| formula | symmetry | functional | remark | C44 [GPa] | Hill-averaged Poisson ratio | longitudinal acoustic velocity (polycrystalline average) [km/s] | isotropic aggregate VS [km/s] | Debye temperature from elastic wave velocities [K] |
|---|---|---|---|---|---|---|---|---|
| Al₅Cu₄Ta | P4/mmm | PET-OMat-S (machine-learned potential) | doubtful: it relaxed to a cell whose proportions differ from the given one's by over 8% | 56.48 | 0.360 | 5.075 | 2.370 | 329.8 |